{"compound": "alpha-Al2O3", "system": "calcium-for-aluminum substitution complexed with a copper interstitial defect, q = -1, S = 1/2, approximately C3 symmetry", "method": "r2SCAN on HSE06 geometries", "remark": "this charge is never the stable one", "total spin-up minus spin-down population of the Al atoms [electrons]": 0.33, "total spin-up minus spin-down population of the Ca atoms [electrons]": 0.00, "total spin-up minus spin-down population of the Cu atoms [electrons]": 0.22, "total spin-up minus spin-down population of the O atoms [electrons]": 0.46}
{"compound": "w-AlN", "system": "gallium-for-aluminum substitution complexed with a magnesium-for-aluminum substitution, charge state 0, total spin 1/2, point group approx. Cs", "method": "PBEsol on HSE06 geometries", "total spin-up minus spin-down population of the Al atoms [electrons]": 0.01, "total spin-up minus spin-down population of the Ga atoms [electrons]": 0.00, "total spin-up minus spin-down population of the Mg atoms [electrons]": 0.02, "total spin-up minus spin-down population of the N atoms [electrons]": 0.97}